DFT results

HSE06-D3(BJ)//r2SCAN+rVV10 run on α-cristobalite SiO2(101) with 4.9 single silanols per nm², reaction O-Al(OH)(OiPr)* + H2O → O-Al(OH)2* + iPrOH (co-reactant's ligand exchange; following O-H* + AlMe2(OiPr) → O-AlMe(OiPr)* + CH4 and then O-AlMe(OiPr)* + H2O → O-Al(OH)(OiPr)* + CH4; the grafted Al is bonded to one O and one OH of the surface), 1.63 nm² cell finished: computed gap of the thin slab with its surface states (before the step) = 6.49 eV, highest occupied level of the slab (before the step, relative to vacuum) = -7.70 eV, lowest unoccupied level of the slab (before the step, relative to vacuum) = -1.21 eV, computed gap of the thin slab with its surface states (at the transition state) = 7.25 eV, computed gap of the thin slab with its surface states (after the step, with any gaseous product gone) = 7.02 eV, highest occupied level of the slab (after the step, with any gaseous product gone, relative to vacuum) = -8.38 eV